First-principles data

PBEsol gives a (0001) slab of epsilon-iron (film thickness 21.1 Å) (remark: doubtful) a surface energy σ of 3.31 J m-2. Experimentally, Fe (δ, Im-3m) has a mean surface energy of 1.91 J/m² (at melting point, in argon, zero creep). PBE predicts that the (100) surface of GaPO4 (space group I-4) (4.9 Å film) (remark: doubtful: it includes the strain energy of another functional's geometry) has a surface energy σ of 0.83 J m-2. PBEsol gives a (100) slab of monoclinic Ni<sub>2</sub>PtFe<sub>3</sub> (space group #12) (film thickness 7.7 Å) a surface energy σ of 2.58 J m-2. PBE+D3(BJ) gives a (010) slab of monoclinic SnCu<sub>2</sub>Ag (space group #11) (film thickness 8.7 Å) (remark: doubtful: it includes the strain energy of another functional's geometry) a surface energy σ of 1.25 J m-2. PET-MAD-S 1.6 (machine-learned potential) gives a (11-20) slab of hexagonal CuAl (space group #187) (film thickness 5.5 Å) a surface energy σ of 1.34 J m-2. SevenNet-0 (machine-learned potential) gives a (100) slab of ThCr2Si2-type Co<sub>2</sub>ScSi<sub>2</sub> (film thickness 7.5 Å) a surface energy σ of 1.88 J m-2. PBEsol predicts that a (010) slab of orthorhombic NiCoSi<sub>2</sub> (space group #31) (film thickness 5.1 Å) (remark: doubtful: it includes the strain energy of another functional's geometry) has a surface energy σ of 2.84 J m-2. MACE-MPA-0 (machine-learned potential) gives a (10-10) slab of Fe2P-type Pt<sub>2</sub>Ge (film thickness 17.6 Å) a surface energy σ of 1.25 J m-2. PBE gives a (100) slab of tetragonal ordered Hf<sub>0.5</sub>Zr<sub>0.5</sub>Al<sub>3</sub> (space group #107) (film thickness 4.0 Å) (remark: doubtful: it includes the strain energy of another functional's geometry) a surface energy σ of 1.73 J m-2. PBEsol predicts that a (11-20) slab of trigonal CdMgAsCl (space group #156) (film thickness 4.4 Å) has a surface energy σ of 0.25 J m-2. PET-MAD-S 1.6 (machine-learned potential) predicts that a (010) slab of monoclinic Ca<sub>4</sub>PAsI<sub>2</sub> (space group #12) (film thickness 6.5 Å) has a surface energy σ of 0.80 J m-2. PET-OMat-S (machine-learned potential) predicts that a (11-20) slab of trigonal Ni<sub>2</sub>CoSi<sub>6</sub> (space group #164) (film thickness 3.8 Å) has a surface energy σ of 1.37 J m-2. PET-OMat-S (machine-learned potential) gives a (110) slab of chalcopyrite copper gallium sulfide (film thickness 5.7 Å) a surface energy σ of 0.41 J m-2. PET-OMat-S (machine-learned potential) gives a (11-20) slab of trigonal CoLuTeSe (space group #156) (film thickness 7.5 Å) a surface energy σ of 0.58 J m-2. r²SCAN gives a (001) slab of monoclinic CoMo<sub>2</sub>S<sub>4</sub> (space group #12) (film thickness 16.1 Å) (remark: doubtful: it includes the strain energy of another functional's geometry) a surface energy σ of 2.23 J m-2. PET-OMAD-S+D3(BJ) (machine-learned potential) gives a (110) slab of roquesite (copper indium sulfide) (film thickness 3.9 Å) a surface energy σ of 0.68 J m-2. LDA gives a (11-20) slab of rhombohedral ordered Mg<sub>0.2</sub>Zn<sub>0.8</sub>S (space group #160) (film thickness 3.8 Å) a surface energy σ of 0.53 J m-2. PBE gives a (11-20) slab of hexagonal RuAg (space group #187) (film thickness 5.4 Å) a surface energy σ of 1.15 J m-2. PBE gives a (100) slab of orthorhombic MoNb (space group #65) (film thickness 8.1 Å) a surface energy σ of 2.96 J m-2. PET-OMat-S (machine-learned potential) predicts that a (101) slab of tetragonal thallium indium diselenide (film thickness 5.2 Å) has a surface energy σ of 0.12 J m-2. PBEsol gives the (0001) surface of C40 NbSi2 (space group P6222) (4.4 Å film) a surface energy σ of 2.40 J m-2. PBE gives a (11-20) slab of rhombohedral ordered Ga<sub>0.5</sub>Al<sub>0.5</sub>P<sub>0.5</sub>Sb<sub>0.5</sub> (space group #160) (film thickness 6.2 Å) (remark: doubtful: it includes the strain energy of another functional's geometry) a surface energy σ of 0.56 J m-2. MACE-MPA-0 (machine-learned potential) gives a (100) slab of tetragonal Pb<sub>3</sub>NiP<sub>4</sub> (space group #121) (film thickness 8.9 Å) a surface energy σ of 0.13 J m-2. PBE predicts that a (010) slab of orthorhombic NiPtSi<sub>2</sub> (space group #31) (film thickness 10.8 Å) has a surface energy σ of 1.72 J m-2. PBEsol predicts that a (001) slab of orthorhombic PdNbSi (space group #62) (film thickness 11.1 Å) has a surface energy σ of 2.51 J m-2. PBEsol+D3(BJ) predicts that a (110) slab of zincblende gallium phosphide (space group #216) (film thickness 5.8 Å) (remark: doubtful: it includes the strain energy of another functional's geometry) has a surface energy σ of 1.22 J m-2. When the (110) surface of GaP (F-43m) is measured, the surface energy is 1.5 J/m² (single crystal, (110) face, indentation bend fracture). LDA gives a (11-20) slab of rhombohedral ZrSrO<sub>2</sub> (space group #160) (film thickness 3.6 Å) a surface energy σ of 0.71 J m-2. SevenNet-0 (machine-learned potential) gives the (0001) surface of Ti3Pb (space group P63/mmc) (7.1 Å film) a surface energy σ of 1.20 J m-2. PBEsol predicts that a (001) slab of orthorhombic platinum silicide (film thickness 11.9 Å) has a surface energy σ of 1.72 J m-2. PET-OMAD-S (machine-learned potential) gives the (100) surface of WGeSi (space group I4mm) (4.9 Å film) a surface energy σ of 2.30 J m-2. r²SCAN gives a (110) slab of rocksalt nickel hydride (film thickness 3.9 Å) a surface energy σ of 1.90 J m-2. rev-vdW-DF2 gives a (001) slab of tetragonal CuMgAs (space group #129) (film thickness 18.7 Å) (remark: doubtful: it includes the strain energy of another functional's geometry) a surface energy σ of 0.72 J m-2.